Within WC, hexagonal Mg2WB6 in P6/mmm (remark: doubtful: it includes the strain energy of another functional's geometry) is found to have an energy of formation of -0.24 eV/atom.

Within GGA-PBEsol, triclinic Pb5SnS4Se2 in P1 (-0.5% (001) biaxial strain) is found to have a lattice constant a of 4.180 Å, a lattice constant b of 8.362 Å, a lattice constant c of 9.393 Å, a density of 7.676 g/cm³, a mean distance to the nearest neighbour of 2.916 Å and a strain normal to the (001) plane of 0.068 %.

Within HSE06@PBE, GeSiN2O in Cm (-0.5% biaxial strain in the (001) plane) is found to have a calculated band gap of 5.21 eV.

Within DFT-LDA, tetragonal ordered Cd0.5Hg0.5Te in P-4m2 is found to have a bulk modulus of 47 GPa.

FeSi in C2/m was studied in GGA-PBE, where its energy of formation equals -0.34 eV/atom. Measurements on FeSi (FeSi type, P213) find a formation enthalpy of -0.416 eV/atom.

Within GGA-PBEsol, InP is found to have a mean electron mass of 0.05 m_e. Measurements on InP (F-43m) find an electron mass of 0.079 m_e (298 K, density-of-states).

monoclinic Se2S in C2 (-2% (001) biaxial strain) was studied in r2SCAN+rVV10, where its energy relative to the unstrained cell equals 1.695 meV/atom and its mean in-plane stress, positive in tension equals -0.441 GPa.

Within PET-OMAD-S (machine-learned potential), a freestanding sheet of Bi2SeTe2 is found to have an energy of formation of -0.28 eV/atom.

2H-CuInO2 in P63/mmc (-1.2% (0001) biaxial strain) was studied in MACE-MPA-0 (machine-learned potential), where its energy relative to the unstrained cell equals 2.125 meV/atom and its mean in-plane stress, positive in tension equals -2.009 GPa.

rhombohedral ZrNbC2 in R-3m was studied in r2SCAN+SOC, where its density of states within about 0.2 eV of the Fermi level equals 0.308 states/eV per atom and its mean Fermi velocity equals 6.571 10⁵ m/s.

C15 NbCr2 in Fd-3m (+3% (001) biaxial strain) was studied in GGA-PBEsol, where its density of states within about 0.2 eV of the Fermi level equals 1.049 states/eV per atom, its energy relative to the unstrained cell equals 15.67 meV/atom and its mean in-plane stress, positive in tension equals 6.136 GPa.

Within DFT-LDA, trigonal Ga4Te2SeS in P3m1 is found to have a shear modulus (Hill average) of 16.81 GPa, a Young's modulus (Hill average) of 42.68 GPa, an elastic constant C11 of 88.48 GPa, an elastic constant C12 of 26.52 GPa and an elastic constant C13 of 15.17 GPa.

L12 FePt3 was studied in optB88-vdW (remark: not the ground state), where its net moment equals 1.04 μB/atom. As measured, FePt3 (disordered fcc, Fm-3m) has a saturation moment per atom of 1 μB (disordered by cold working, low temperature).

cubic CuNi7 in Fm-3m was studied in GGA-PBEsol, where its density of states within about 0.2 eV of the Fermi level equals 1.379 states/eV per atom, its spin polarisation near the Fermi level equals -73.40 %, its shear modulus (Hill average) equals 97.99 GPa, its Young's modulus (Hill average) equals 256.1 GPa, its elastic constant C11 equals 295.4 GPa and its elastic constant C12 equals 183.9 GPa.

C40 TaSi2 was studied in r2SCAN meta-GGA, where its energy of formation equals -0.46 eV/atom. As measured, TaSi2 (P6422) has a formation enthalpy of -119.2 kJ/mol (hexagonal).

Within GGA-PBE, trigonal Cd2ZnSe3 in P3m1 is found to have a lattice constant a of 4.269 Å, a lattice constant c of 10.53 Å, a density of 5.268 g/cm³ and a mean distance to the nearest neighbour of 2.582 Å.

Within MACE-MPA-0 (machine-learned potential), orthorhombic In3GaAs3Sb in Pmm2 is found to have a volume of 29.7 Å³/atom.

BaHfSi3O9 in P-6c2 (+1.6% biaxial strain in the (0001) plane) was studied in r2SCAN meta-GGA, where its mean electron mass equals 0.65 m_e.

rhombohedral YZrS2 in R-3m (at 12 gigapascals) was studied in GGA-PBE, where its volume equals 17.7 Å³/atom.

HfNbV2O8 in P2 (spins ferromagnetic) was studied in r2SCAN meta-GGA, where its density of states within about 0.4 eV of the Fermi level equals 0.324 states/eV per atom, its spin polarisation near the Fermi level equals 99.98 % and its largest spin moment on one atom equals 1.531 μB.

monoclinic Ti3W9Al4 in C2 was studied in MACE-MPA-0 (machine-learned potential), where its shear modulus (Hill average) equals 108.4 GPa and its Young's modulus (Hill average) equals 280.8 GPa.

monoclinic ordered W0.25Mo0.75O3 in Pm was studied in revPBE, where its calculated smallest direct gap equals 1.994 eV.

Within r2SCAN meta-GGA, AlB2-type HfB2 in P6/mmm (+1.5% strain applied along the [0001] axis) is found to have a density of states within about 0.2 eV of the Fermi level of 0.090 states/eV per atom, an energy relative to the unstrained cell of 2.489 meV/atom and a uniaxial stress, positive in tension of 6.109 GPa.

rock-salt GeSe in Fm-3m was studied in r2SCAN meta-GGA, where its shear modulus (Hill average) equals 48.77 GPa, its Young's modulus (Hill average) equals 116.1 GPa, its elastic constant C11 equals 173.7 GPa, its elastic constant C12 equals 6.80 GPa, its elastic constant C44 equals 33.52 GPa and its Poisson's ratio (Hill average) equals 0.190.